Tl2ZrSe3 in P21/m; r2SCAN meta-GGA; bulk modulus 28 GPa